With ωB97M-V//r²SCAN+rVV10, we obtain for the reaction [C8H17O3P]H* + HfCp(NMe2)3 → [C8H17O3P]Hf(C5H5)(NMe2)2* + HNMe2 (HfCp(NMe2)3 = (cyclopentadienyl)tris(dimethylamido)hafnium) at a full inhibitor layer of octylphosphonic acid (bound by OctPO3H2 + OH* → PC8H17O3* + H* + H2O; 5.0 per nm²), less one molecule per cell, on amorphous HfO2 with 6.7×10¹⁴ OH/cm² (lateral cell area: 1.19 nm²) (remark: not checked against measurements; from a constrained structure, not a true saddle; one patch of a glass that a learned potential made; the reference layer relaxed to a lower form) an ETS − E(separated reactants) of 3.47 eV and an activation barrier from the adsorbed state of 4.34 eV.
With transition-state theory on optB88-vdW//r²SCAN+rVV10, we obtain for bis(cyclopentadienyl)dimethylhafnium adsorbed on a full inhibitor layer of butanethiol (bound by BuSH → C4H9S* + ½ H2; 5.7 per nm²) on bare (0001) face of ruthenium (lateral cell area 1.57 nm², under 10 Pa of gas) (remark: not checked against measurements; with estimated vibrations) a log10 θeq of the intact molecule at 250 °C, neglecting reactions of -7.8.
Calculations on the reaction Ru(tmm)(CO)3 → Ru(tmm)(CO)2* + CO* (Ru(tmm)(CO)3 = tricarbonyl(trimethylenemethane)ruthenium) at a full inhibitor layer of aniline (bound by aniline → C6H6N* + ½ H2; 3.9 per nm²), less one molecule per cell, on bare (100) face of copper (lateral cell area: 1.01 nm²) with r²SCAN+rVV10 (remark: the inhibitors move aside, over an unknown barrier) yield a Bader charge on the reacting Ru atom in the transition state of 0.66 e and a Bader charge on the reacting C atom in the transition state of 0.80 e.
Calculations on the reaction O-H* + Ru(tmm)(CO)3 → O-Ru(CO)3(tmm·H)* (Ru(tmm)(CO)3 = tricarbonyl(trimethylenemethane)ruthenium) at a full inhibitor layer of bis(dimethylamino)dimethylsilane (bound by SiMe2(NMe2)2 + H* → SiC4H12N* + C2H7N; 2.0 per nm²), less one molecule per cell, on amorphous MoO3 with an OH density of 4.1 nm⁻², as a model of native Mo oxide (lateral cell area: 1.46 nm²) with rev-vdW-DF2//r²SCAN+rVV10 (remark: not checked against measurements; an unconfirmed saddle; one patch of a glass that a learned potential made) yield an ETS − E(separated reactants) of 0.63 eV, an activation barrier from the adsorbed state of 1.40 eV and a ΔE‡ shift of the TS level by the inhibitor (inhibited − uninhibited, best site on each) of 0.44 eV.
With r²SCAN+rVV10, we obtain for the reaction 2 C8H17S* → C16H34S* + S* at a full inhibitor layer of 1-octanethiol (bound by OctSH → C8H17S* + ½ H2; 5.6 per nm²) on pristine TiN(100) (lateral cell area: 1.78 nm²) a S–C separation at the saddle point for the bond that breaks of 2.49 Å, a lower limit on the imaginary-mode wavenumber at the TS of 492 cm-1 and a ZPE contribution to the barrier height of -0.06 eV.
Calculations on SiH2I2 adsorbed on a full inhibitor layer of (dimethylamino)trimethylsilane (bound by SiMe3(NMe2) + H* → SiC3H9* + C2H7N; 2.8 per nm²) on amorphous SiO2 with 4.1×10¹⁴ OH/cm² (lateral cell area: 1.45 nm²) with optB88-vdW//r²SCAN+rVV10 (remark: not checked against measurements; one patch of a glass that a learned potential made; the slab has a lower form) yield an adsorption energy of the intact molecule, negative when bound of -0.58 eV.
Calculations on the reaction O-H* + MoO2Cl2 → O-MoO2Cl* + HCl at a full inhibitor layer of (dimethylamino)dimethyl(3,3,3-trifluoropropyl)silane (bound by SiMe2(C2H4CF3)(NMe2) + H* → SiC5H10F3* + C2H7N; 1.8 per nm²) on amorphous Al2O3 with 7.2×10¹⁴ OH/cm² (lateral cell area 1.11 nm², under 10 Pa of gas) with transition-state theory on ωB97M-V//r²SCAN+rVV10 (remark: not checked against measurements; from a constrained structure, not a true saddle; one patch of a glass that a learned potential made; the separated products may be too high; the slab has a lower form; with estimated vibrations) yield a log10 of the net rate per site in s⁻¹ at 250 °C, ignoring competing reactions of -6.3, a log10 of the net rate per site in s⁻¹ at 400 °C, ignoring competing reactions of -5.4 and a log10 of the net rate per site in s⁻¹ at 550 °C, ignoring competing reactions of -4.7.
With r²SCAN+rVV10, we obtain for the reaction HfCp(OMe)3 → C8H13HfO3* + H* (by C-H scission; HfCp(OMe)3 = (cyclopentadienyl)trimethoxohafnium) at a full inhibitor layer of butanethiol (bound by BuSH → C4H9S* + ½ H2; 6.1 per nm²), less one molecule per cell, on bare (110) face of tungsten (lateral cell area: 1.48 nm²) (remark: not checked against measurements; an unconfirmed saddle; the inhibitors move aside, over an unknown barrier; the reference layer relaxed to a lower form) an ETS − E(separated reactants) of 1.27 eV, an activation barrier from the adsorbed state of 2.00 eV and a ΔE‡ shift of the TS level by the inhibitor (inhibited − uninhibited, best site on each) of 4.56 eV.
Calculations on tetrakis(dimethylamido)hafnium adsorbed on a full inhibitor layer of ethanol (bound by EtOH → C2H5O* + H*; 5.1 per nm²), less one molecule per cell, on clean C54-TiSi2(001) surface (lateral cell area: 1.57 nm²) with rev-vdW-DF2//r²SCAN+rVV10 (remark: not checked against measurements; the slab has a lower form) yield an adsorption energy of the intact molecule, negative when bound of -0.72 eV.
Calculations on the reaction Hf(NMe2)4 → Hf(NMe2)3* + NMe2* (Hf(NMe2)4 = tetrakis(dimethylamido)hafnium) at a full inhibitor layer of (dimethylamino)trimethylsilane (bound by SiMe3(NMe2) → SiC5H14N* + H*; 2.7 per nm²) on bare CoSi2(111), ending in a Si-Co-Si trilayer (1.10 nm² cell) with r²SCAN+rVV10 (remark: not checked against measurements; a surface atom is drawn up, over an unknown barrier; from a constrained structure, not a true saddle) yield an ETS − E(separated reactants) of 3.12 eV, an activation barrier from the adsorbed state of 3.87 eV and a ΔE‡ shift of the TS level by the inhibitor (inhibited − uninhibited, best site on each) of 6.43 eV.
With transition-state theory on rev-vdW-DF2//r²SCAN+rVV10, we obtain for MoF6 adsorbed on a full inhibitor layer of 3-hexyne (bound by hexyne → C6H9* + ½ H2; 3.3 per nm²) on bare (110) face of molybdenum (lateral cell area 1.54 nm², under 10 Pa of gas) (remark: not checked against measurements; it binds more strongly between the inhibitors; the adsorbed precursor is ionized, so this holds only at about one per cell; with estimated vibrations) a log10 θeq of the intact molecule at 400 °C, neglecting reactions of -3.2.